Relaxed structures from a DFT study of these cases:
- solid Zn(C13H22N)(Et) (C13H22N has SMILES Cc1c(C)c(CCN(C)C)[c-](C)c1C); molecular crystal
- gaseous Zn(C13H22N)(Et) (C13H22N has SMILES Cc1c(C)c(CCN(C)C)[c-](C)c1C)

They can include metastable forms, forms that only their symmetry keeps from distorting, and reference structures, such as a clean host or a free molecule. Many lattices were held, and may come from another functional.

The crystal (ZnC15H27N), relaxed in rev-vdW-DF2 with the lattice free:
{"group": "P2_1/c", "cell": {"a": 13.965, "b": 20.308, "c": 10.632, "beta": 100.96}, "sites": [["C", "4e", 0.006, 0.7315, 0.8006], ["C", "4e", 0.0248, 0.517, 0.269], ["C", "4e", 0.038, 0.641, 0.5675], ["C", "4e", 0.0578, 0.1556, 0.8945], ["C", "4e", 0.0705, 0.1899, 0.7813], ["C", "4e", 0.0968, 0.0052, 0.6855], ["C", "4e", 0.1229, 0.1671, 0.4315], ["C", "4e", 0.1406, 0.6561, 0.0818], ["C", "4e", 0.1501, 0.1342, 0.9603], ["C", "4e", 0.1691, 0.0931, 0.0797], ["C", "4e", 0.1748, 0.1911, 0.7804], ["C", "4e", 0.2223, 0.1549, 0.8907], ["C", "4e", 0.2236, 0.2298, 0.6888], ["C", "4e", 0.2436, 0.0822, 0.4779], ["C", "4e", 0.2489, 0.6545, 0.0873], ["C", "4e", 0.2553, 0.5905, 0.8755], ["C", "4e", 0.257, 0.6913, 0.3901], ["C", "4e", 0.2617, 0.5826, 0.4892], ["C", "4e", 0.2677, 0.1858, 0.5962], ["C", "4e", 0.2962, 0.7316, 0.2879], ["C", "4e", 0.298, 0.631, 0.9902], ["C", "4e", 0.3199, 0.6904, 0.18], ["C", "4e", 0.3301, 0.1441, 0.9323], ["C", "4e", 0.397, 0.6503, 0.0217], ["C", "4e", 0.4093, 0.6465, 0.5095], ["C", "4e", 0.412, 0.6863, 0.1383], ["C", "4e", 0.4233, 0.5108, 0.2317], ["C", "4e", 0.4688, 0.0161, 0.2038], ["C", "4e", 0.4751, 0.6293, 0.9512], ["C", "4e", 0.4921, 0.2145, 0.2956], ["H", "4e", 0.0122, 0.2431, 0.6056], ["H", "4e", 0.0151, 0.5711, 0.2688], ["H", "4e", 0.0156, 0.7207, 0.2542], ["H", "4e", 0.0311, 0.6408, 0.4623], ["H", "4e", 0.048, 0.5019, 0.3699], ["H", "4e", 0.0482, 0.5046, 0.7639], ["H", "4e", 0.0639, 0.1316, 0.3993], ["H", "4e", 0.0674, 0.5923, 0.6017], ["H", "4e", 0.07, 0.5089, 0.0845], ["H", "4e", 0.0779, 0.7073, 0.8193], ["H", "4e", 0.0923, 0.2118, 0.4668], ["H", "4e", 0.0941, 0.6778, 0.6059], ["H", "4e", 0.1014, 0.6272, 0.0002], ["H", "4e", 0.1121, 0.707, 0.07], ["H", "4e", 0.1187, 0.6359, 0.1683], ["H", "4e", 0.1228, 0.1084, 0.1478], ["H", "4e", 0.1539, 0.0401, 0.0606], ["H", "4e", 0.1562, 0.1813, 0.349], ["H", "4e", 0.1676, 0.5206, 0.2139], ["H", "4e", 0.1715, 0.2355, 0.1326], ["H", "4e", 0.1789, 0.5769, 0.8751], ["H", "4e", 0.1817, 0.6754, 0.3522], ["H", "4e", 0.1877, 0.0465, 0.4344], ["H", "4e", 0.1917, 0.5709, 0.4265], ["H", "4e", 0.2401, 0.7309, 0.7516], ["H", "4e", 0.2457, 0.097, 0.1298], ["H", "4e", 0.2474, 0.6018, 0.5814], ["H", "4e", 0.2561, 0.7221, 0.4761], ["H", "4e", 0.2562, 0.6173, 0.785], ["H", "4e", 0.2826, 0.0998, 0.4025], ["H", "4e", 0.2832, 0.2394, 0.2416], ["H", "4e", 0.2947, 0.2162, 0.5234], ["H", "4e", 0.2957, 0.0573, 0.5534], ["H", "4e", 0.2966, 0.5444, 0.87], ["H", "4e", 0.3048, 0.5371, 0.5082], ["H", "4e", 0.3301, 0.158, 0.65], ["H", "4e", 0.349, 0.0917, 0.9499], ["H", "4e", 0.3594, 0.1703, 0.0228], ["H", "4e", 0.3607, 0.7403, 0.8346], ["H", "4e", 0.3711, 0.1619, 0.8602], ["H", "4e", 0.3891, 0.0321, 0.7694], ["H", "4e", 0.3977, 0.6683, 0.6011], ["H", "4e", 0.4181, 0.5022, 0.1281], ["H", "4e", 0.4268, 0.5284, 0.7194], ["H", "4e", 0.4328, 0.0583, 0.2411], ["H", "4e", 0.438, 0.1762, 0.2574], ["H", "4e", 0.4497, 0.6822, 0.4618], ["H", "4e", 0.4516, 0.6338, 0.8461], ["H", "4e", 0.4531, 0.6014, 0.5297], ["H", "4e", 0.4582, 0.1591, 0.5207], ["H", "4e", 0.4584, 0.2447, 0.3619], ["H", "4e", 0.4598, 0.0233, 0.0992], ["H", "4e", 0.4966, 0.5771, 0.9697], ["H", "4e", 0.4997, 0.7466, 0.2854], ["N", "4e", 0.1961, 0.1369, 0.5328], ["N", "4e", 0.3153, 0.6308, 0.4259], ["Zn", "4e", 0.1271, 0.0995, 0.691], ["Zn", "4e", 0.3491, 0.5918, 0.2457]]}

A free molecule (15 C, 27 H, 1 N and 1 Zn atoms), relaxed in rev-vdW-DF2:
44
pbc="F F F"
H -2.754 1.792 -2.843
H -2.101 3.081 -1.816
H -1.019 2.138 -2.862
H -2.367 3.403 0.299
H -1.978 2.733 1.895
H -3.554 2.402 1.155
H -1.672 -0.864 -3.284
H -0.049 -0.175 -3.142
H -0.376 -1.815 -2.54
H 2.464 1.058 -1.923
H 1.252 2.347 -1.957
H 2.958 2.743 -1.665
H -1.943 0.664 3.041
H -1.347 -0.995 2.882
H -3.005 -0.6 2.395
H -0.483 -2.806 -0.699
H -1.562 -2.857 0.688
H 3.074 -1.169 -0.497
H 1.574 -1.875 -1.149
H 2.73 -2.916 -0.251
H 3.024 -2.471 2.24
H 2.006 -1.186 2.97
H 3.311 -0.748 1.832
H 0.147 -2.269 2.254
H 0.83 -3.533 1.206
H 1.645 2.81 0.508
H 2.871 1.545 0.565
C -1.692 1.084 -1.091
C -1.908 1.289 0.284
C -1.166 -0.232 -1.281
C -1.9 2.07 -2.2
C -2.476 2.513 0.936
C -0.794 -0.8 -2.617
C 2.165 2.006 -1.444
C -1.963 -0.226 2.393
C -0.708 -2.302 0.254
C 2.278 -1.903 -0.306
C 2.533 -1.493 2.055
C 0.477 -2.479 1.225
C 1.932 1.842 0.065
C -1.51 0.098 0.994
C -1.082 -0.87 -0.012
N 1.586 -1.557 0.94
Zn 0.55 0.52 0.503

A free molecule (15 C, 27 H, 1 N and 1 Zn atoms), relaxed in rev-vdW-DF2:
44
pbc="F F F"
H 0.491 -3.645 -2.261
H 2.052 -3.055 -1.66
H 0.803 -3.587 -0.518
H 2.934 -1.305 -2.538
H 2.991 0.427 -2.148
H 2.257 -0.116 -3.666
H -2.357 -2.767 -1.187
H -1.404 -3.081 0.273
H -2.636 -1.807 0.275
H 2.542 -2.173 1.147
H 3.352 -0.839 0.319
H 3.821 -1.263 1.981
H 0.47 2.041 -3.253
H 1.367 2.463 -1.789
H -0.389 2.717 -1.861
H -3.039 0.252 -0.336
H -2.602 1.481 -1.515
H -1.619 0.089 3.267
H -2.615 -0.248 1.83
H -3.025 1.141 2.889
H -1.446 3.119 2.916
H 0.02 3.021 1.883
H -0.135 1.958 3.308
H -1.338 2.775 0.095
H -2.947 2.447 0.787
H 2.355 0.805 2.001
H 1.542 -0.527 2.82
C 0.426 -1.649 -1.409
C 1.036 -0.478 -1.912
C -0.819 -1.292 -0.807
C 0.969 -3.045 -1.465
C 2.365 -0.366 -2.594
C -1.849 -2.277 -0.335
C 2.96 -1.165 1.295
C 0.419 2.028 -2.149
C -2.225 0.934 -0.631
C -2.192 0.552 2.45
C -0.688 2.433 2.485
C -1.989 1.975 0.481
C 1.905 -0.19 1.832
C 0.185 0.634 -1.641
C -0.995 0.138 -0.977
N -1.302 1.398 1.649
Zn 0.349 0.047 0.667
